First-principles data

* Cu5Sn4Sb2 (P-3m1): r²SCAN formation energy from the elements 0.05 eV atom⁻¹
* ordered Fe$_3$Sn$_{0.5}$Ge$_{0.5}$ (P$\bar{6}$m2): r²SCAN formation energy from the elements 0.04 eV atom⁻¹
* SrLa$_2$ZnO$_5$ (I4/mcm): r²SCAN formation energy from the elements -3.04 eV atom⁻¹
* PdO2 (Pnnm): r²SCAN+rVV10 formation energy from the elements -0.48 eV atom⁻¹
* Y5Pd2Au (P4/ncc): r²SCAN formation energy from the elements -0.70 eV atom⁻¹
* Mg$_2$NbN$_3$ (C2/m): r²SCAN formation energy from the elements -1.22 eV atom⁻¹
* CuAl$_3$ (Pmm2), spin-paired calculation: r²SCAN formation energy from the elements 0.02 eV atom⁻¹
* Li$_{11}$Ti$_{24}$N$_{36}$ (Cmmm): r²SCAN formation energy from the elements -1.59 eV atom⁻¹
* FeNi$_{11}$Ga$_2$Al$_2$ (P4/mmm): r²SCAN formation energy from the elements -0.34 eV atom⁻¹
* Sr2CaWO6 (P21/c): r²SCAN+rVV10 formation energy from the elements -3.11 eV atom⁻¹
* Mg$_6$Sc$_2$O$_9$ (P$\bar{3}$1m): r²SCAN formation energy from the elements -3.18 eV atom⁻¹
* Ti$_2$W$_2$N$_5$ (P$\bar{3}$m1): r²SCAN formation energy from the elements -0.93 eV atom⁻¹
* Na$_2$PdPtCuAg (Cm): r²SCAN formation energy from the elements -0.19 eV atom⁻¹
* smirnite (Bi$_2$O$_2$(TeO$_3$)): r²SCAN+rVV10 formation energy from the elements -1.33 eV atom⁻¹
* MgThN$_2$ (R$\bar{3}$m): r²SCAN+rVV10 formation energy from the elements -1.38 eV atom⁻¹
* La$_2$BeSiO$_2$ (P6$_3$/mmc): r²SCAN formation energy from the elements -2.25 eV atom⁻¹
* Be$_3$B$_7$N$_7$Te$_3$ (P$\bar{1}$): r²SCAN formation energy from the elements -1.06 eV atom⁻¹
* rock salt HfN (Fm$\bar{3}$m): r²SCAN formation energy from the elements -1.88 eV atom⁻¹; vs lab value: formation enthalpy = -369.4 kJ/mol, or -1.914 eV/atom (NaCl type)
* CsHf24Sb20Te8 (P-6m2): r²SCAN formation energy from the elements -0.71 eV atom⁻¹
* AuGeTeO$_6$ (C2): r²SCAN formation energy from the elements -0.97 eV atom⁻¹
* Mn$_2$HfO$_7$ (Pa$\bar{3}$): r²SCAN formation energy from the elements -2.08 eV atom⁻¹
* Ga3AlSbAs3 (P3m1): r²SCAN+rVV10 formation energy from the elements -0.38 eV atom⁻¹
* InHf$_2$GeTe$_2$ (P6$_3$/mmc): r²SCAN+rVV10 formation energy from the elements -0.70 eV atom⁻¹
* Mn$_4$Sb$_2$O$_9$ (P3c1): r²SCAN+U formation energy from the elements -1.87 eV atom⁻¹